Calculated properties

Task: estimate the HSE06 hybrid DFT result for interstitial H (charge 0; as unbonded H; nearest metals Ga at 2.2 Å, Ga at 2.9 Å, Ga at 3.0 Å, Ga at 3.1 Å and Ga at 3.1 Å) in indium gallium oxide (amorphous, 1 In per 5 Ga) (remark: not checked against measurements; a learned potential made the glass).
Answer: negative-U indicator E(q) − [E(q+1) + E(q−1)]/2, positive if this form is never stable, counting only the hydride at -1 1.96 eV

Q: What does HSE06 hybrid DFT give for an O vacancy (charge +1; the missing O was bonded to 3 In; nearest metals In at 1.7 Å, In at 2.2 Å, In at 2.3 Å, Ga at 3.1 Å and Zn at 3.4 Å) in amorphous In-Ga-Zn oxide (In:Ga:Zn = 2:3:1) (remark: not checked against measurements; a learned potential made the glass)?
A: The energy relative to the average of the two neighboring charge states (positive if this form is never stable) is 0.86 eV.

Task: estimate the HSE06 hybrid DFT result for an O vacancy holding one H (charge 0; as H on metal; the missing O was bonded to 2 Ga and 2 Zn; nearest metals Zn at 1.8 Å, Ga at 2.1 Å, Zn at 2.6 Å, Ga at 2.8 Å and Zn at 3.1 Å) in amorphous Ga-Zn oxide (Ga:Zn = 1:1) (remark: not checked against measurements; a learned potential made the glass; it may ionize in a larger cell).
Answer: energy relative to the average of the two neighboring charge states (positive if this form is never stable) 0.46 eV

Task: estimate the HSE06 hybrid DFT result for interstitial H (charge 0; as H on metal; nearest metals Zn at 1.6 Å, Ga at 2.6 Å, Zn at 3.2 Å, Ga at 3.4 Å and In at 3.4 Å) in non-crystalline In–Ga–Zn oxide with [In]:[Ga]:[Zn] = 1:2:1 (remark: not checked against measurements; a learned potential made the glass; the structure isn't a minimum in HSE06).
Answer: negative-U indicator E(q) − [E(q+1) + E(q−1)]/2, positive if this form is never stable, counting only the hydride at -1 2.12 eV